DFT results

RbAgI2 in #164 / DFT (PBE) / ΔEf -0.90 eV/atom